According to transition-state theory on optB88-vdW//r2SCAN+rVV10 (no better than guessing on published processes), the initial uptake of dicarbonyl(cyclopentadienyl)(ethyl)ruthenium with no inhibitor on pristine Pt(111) compared to a-SiO2 with a surface OH density of 4.1 per nm² (precursor at 10 Pa) (remark: r2SCAN+rVV10 missed its lab check on sticking probabilities; first steps on ideal surfaces, not a film's selectivity; one patch of a glass that a learned potential made; the slab has a lower form; this approach missed its lab check on selectivity; uptake on Pt(111) may be too high; uptake on SiO2 is rough) has a log10 of the Pt(111)/SiO2 uptake rate ratio at 150 °C of 3.1, a log10 of the Pt(111)/SiO2 uptake rate ratio at 250 °C of 3.5 and a log10 of the Pt(111)/SiO2 uptake rate ratio at 350 °C of 3.8.